When orthorhombic Cu1 Ga1 Se1 Te1 (I212121) is calculated with r2SCAN+rVV10, the splitting of the top two valence bands is 0.00 eV.
When orthorhombic Ca3 Cu4 (Cmcm) is calculated with r2SCAN meta-GGA, the imaginary dielectric function ε2 (interband only) at 3 eV is 5.1 and the imaginary dielectric function ε2 (interband only) at 5 eV is 3.5.
We ran r2SCAN+rVV10 on monoclinic Co1 Ta1 Te2 (P21/c) and found that its solar absorptance at zero transmittance is 56 %, its visible light transmittance of a 10 nm film is 32 %, its bandwidth of hyperbolic dispersion is 0.00 eV and its average interband ε₂ between 800 and 2500 nm is 19.
We ran r2SCAN meta-GGA on Ce2Ni7-type La2Ni7 and found that its elastic shear modulus is 47.7 GPa, its E-modulus is 128 GPa, its Poisson's ratio is 0.34, its mass density is 8.66 g/cm³, its incompressibility K is 131 GPa and its A^U is 0.14. In experiments on it, the density is 8.36 g/cm³ (Ce2Ni7 type, X-ray density, X-ray powder diffraction).
We ran r2SCAN meta-GGA on orthorhombic As1 Hf1 Zr1 (Pnma) and found that its magnitude of the Zr quadrupole coupling constant is 2.90 MHz, its highest Zr NQR frequency is 0.836 MHz, its principal EFG component Vzz at the As site is 6.79 ×10²¹ V/m², its η of the EFG at As is 0.24, its magnitude of the As quadrupole coupling constant is 51.0 MHz and its highest As NQR frequency is 25.8 MHz.
We ran r2SCAN meta-GGA on triclinic Ta4 Ti5 W2 (P-1) and found that its distance between the nearest titanium and tungsten atoms is 2.69 angstrom and its distance between the nearest tantalum and tungsten atoms is 2.71 angstrom.
We ran r2SCAN meta-GGA on tetragonal Au4 Sc3 (I4/mmm) and found that its elastic shear modulus is 46.9 GPa, its E-modulus is 123 GPa, its Poisson's ratio is 0.31, its mass density is 11.4 g/cm³, its incompressibility K is 109 GPa and its A^U is 0.93.
When tetragonal ordered Hg0.5Cd0.5Se (I-42d) is calculated with HSE06 hybrid DFT, the theoretical lowest direct bandgap is 0.67 eV, the theoretical band gap in the presence of spin-orbit coupling is 0.54 eV and the theoretical direct gap Eg,dir with spin-orbit coupling included is 0.54 eV.
When monoclinic O8 Pu2 Sr1 (C2/m) is calculated with r2SCAN meta-GGA, the electron density-of-states effective mass is 16 m_0, the conduction band effective density of states Nc at 300 K is 1.6e+21 per cm³, the energy offset of the next same-spin conduction band is 0.08 eV, the effective hole mass is 9.3 m_0, the hole DOS effective mass is 15 m_0 and the effective density of states for holes at T = 300 K is 1.4e+21 per cm³.
We ran r2SCAN with spin–orbit coupling on tetragonal Ba1 Ca2 Co1 La1 (P4/mmm) and found that its orbital magnetic moment of cobalt with spins along c is 0.065 μB and its orbital magnetic moment of cobalt with spins along the a axis is 0.047 μB.
When rhombohedral perovskite LaGaO3 is calculated with r2SCAN meta-GGA, the average Bader volume per La atom is 17.3 Å3, the average Bader volume per Ga atom is 6.6 Å3 and the average Bader volume per O atom is 11.7 Å3.
When rhombohedral Al7 Ni2 Sc3 (R-3m) is calculated with r2SCAN meta-GGA, the distance between the nearest nickel and aluminum atoms is 2.42 angstrom, the nearest-neighbour Al–Al distance is 2.60 angstrom, the distance between the nearest scandium and nickel atoms is 3.04 angstrom and the distance between the nearest scandium and aluminum atoms is 3.09 angstrom.
We ran r2SCAN meta-GGA on Y2NiSi3 (P6/mmm) and found that its distance between the nearest nickel and silicon atoms is 2.22 angstrom and its distance between the nearest yttrium and silicon atoms is 3.04 angstrom.
We ran r2SCAN meta-GGA on orthorhombic Co2 Mo1 Rh1 (Amm2) and found that its principal EFG component Vzz at the Rh site is 3.16 ×10²¹ V/m² and its η of the EFG at Rh is 0.75.
When monoclinic Ac1 Bi1 K2 Te4 (P2/m) is calculated with r2SCAN+rVV10 shifted to the HSE06 gap, the theoretical absorption edge offset above Eg is 0.28 eV, the lowest photon energy with direct absorption coefficient α_dir ≥ 10 μm⁻¹ is 2.58 eV, the direct absorption coefficient at 589 nm is 0.00 per μm and the photovoltaic efficiency limit of a 0.5 μm film from direct optical transitions is 14.0 %.
We ran r2SCAN+rVV10 on monoclinic Ag2 Ce1 Cl8 (C2/c) and found that its atomic volume is 27 A^3/atom.
We ran r2SCAN meta-GGA on tetragonal Ag1 Al8 (I4/mmm) and found that its imaginary dielectric function ε2 (interband only) at 0.5 eV is 217, its imaginary dielectric function ε2 (interband only) at 0.75 eV is 144, its imaginary dielectric function ε2 (interband only) at 1 eV is 61, its imaginary dielectric function ε2 (interband only) at 1.25 eV is 33, its imaginary dielectric function ε2 (interband only) at 1.5 eV is 26 and its imaginary dielectric function ε2 (interband only) at 2 eV is 28.
We ran r2SCAN meta-GGA on monoclinic La2 Rh1 Zn1 (P2/m) and found that its average Bader volume per La atom is 23.5 Å3, its average Bader volume per Rh atom is 27.2 Å3 and its average Bader volume per Zn atom is 26.2 Å3.
When YGa2Al (P4/mmm) is calculated with r2SCAN meta-GGA, the plasma frequency is 6.47 eV, the square root of the mean-square Fermi velocity is 8.79 ×10⁵ m/s, the ρλ is 11.3 ×10⁻¹⁶ Ω m², the min. plasma freq. is 6.34 eV, the plasma frequency along the direction where it is highest is 6.74 eV and the figure of merit ρλ along the optimal transport axis is 11.0 ×10⁻¹⁶ Ω m².
When cubic Al1 Hf2 Mo1 (Fm-3m) is calculated with r2SCAN meta-GGA, the formation energy is -0.3 eV atom⁻¹.
When Tl2MnI2Br2 (C2/m) is calculated with r2SCAN+U+rVV10, the atomic volume is 35 A^3/atom.
We ran r2SCAN meta-GGA on tetragonal B2 Ge1 Mo5 (I4/mcm) and found that its unscreened Drude plasma frequency ħω_p is 4.82 eV, its lowest plasmon frequency is 23.53 eV, its −ε1/ε2 at 633 nm is 0.41, its solar absorptance at zero transmittance is 34 %, its visible light transmittance of a 10 nm film is 28 % and its bandwidth of hyperbolic dispersion is 0.00 eV.
When orthorhombic Ag1 Nb1 O3 (Pbcm) is calculated with r2SCAN meta-GGA, the distance between the nearest niobium and oxygen atoms is 1.87 angstrom and the distance between the nearest silver and oxygen atoms is 2.41 angstrom.
We ran r2SCAN meta-GGA on monoclinic Mo1 Ta6 W2 (C2/m) and found that its R(450 nm) is 51 %, its R(550 nm) is 53 %, its R(633 nm) is 54 % and its R(650 nm) is 54 %.
We ran r2SCAN meta-GGA on rhombohedral Au3 Pd3 Y2 (R32) and found that its formation energy is -0.8 eV atom⁻¹.
We ran r2SCAN meta-GGA on SrPd2Al (P63/mmc) and found that its (ρλ)_max (worst transport axis) is 26.5 ×10⁻¹⁶ Ω m².
When monoclinic Pd2 Sb4 Sr3 (C2/m) is calculated with r2SCAN+rVV10, the average partial charge on strontium by Bader partitioning is 1.43 e, the average partial charge on palladium by Bader partitioning is -0.81 e and the average partial charge on antimony by Bader partitioning is -0.67 e.
We ran r2SCAN meta-GGA on monoclinic Cs1 H6 Li1 Os1 (Cm) and found that its distance between the nearest osmium and hydrogen atoms is 1.65 angstrom, its distance between the nearest lithium and hydrogen atoms is 1.88 angstrom and its distance between the nearest cesium and hydrogen atoms is 2.89 angstrom.
We ran r2SCAN meta-GGA on monoclinic As1 P1 V1 (C2/m) and found that its 400–700 nm absorption cross section per volume of a sphere in water in the small-particle limit is 6.3 μm²/μm³ and its 700–1350 nm absorption cross section per volume of a sphere in water in the small-particle limit is 2.6 μm²/μm³.
When ScPS4 (P-1) is calculated with r2SCAN+rVV10, the hole DOS effective mass is 2.3 m_0, the effective density of states for holes at T = 300 K is 9e+19 per cm³ and the splitting of the top two valence bands is 0.01 eV.
When kamchatkite (KCu3O(SO4)2Cl) (Pnma) is calculated with r2SCAN meta-GGA, the average electron effective mass is 10.00 m_0.
When monoclinic Co2 Y4 Zn3 (P2/m) is calculated with r2SCAN meta-GGA, the principal EFG component Vzz at the Co site is 3.96 ×10²¹ V/m², the η of the EFG at Co is 0.73, the magnitude of the Co quadrupole coupling constant is 40.2 MHz and the highest Co NQR frequency is 8.13 MHz.